Computed values

Calculations on bismuth antimonide (BiSb) (space group Imm2) with G0W0 from r2SCAN yield a lifetime of electrons at 2 eV by G0W0 of 16.9 fs, an inelastic mean free path of electrons at 2 eV by G0W0 of 24.0 nm, an inelastic mean free path of electrons at 5 eV by G0W0 of 2.4 nm, a lifetime of holes at 2 eV by G0W0 of 17.4 fs and an inelastic mean free path of holes at 2 eV by G0W0 of 16.9 nm.

With r2SCAN meta-GGA, we obtain for CsTi3GeBi4 (space group P6/mmm) a density of 7.16 g/cm³, an energy above competing phases of 91 meV/atom, a cohesive energy of 3.45 eV/atom and a states at Fermi level of 0.44 per eV per atom.

With r2SCAN+U, we obtain for KNaFeGeO4 (space group I-4) a calculated band gap of 2.04 eV.

Calculations on BWO (Bi2WO6) (space group Aea2) with HSE06 hybrid DFT yield a calculated least direct gap of 3.55 eV, a calculated band gap with spin-orbit coupling of 3.52 eV, a density of 9.12 g/cm³ and an energy above competing phases of -37 meV/atom. Measurements on Bi2WO6 (Pca21) find a density of 9.5 g/cm³.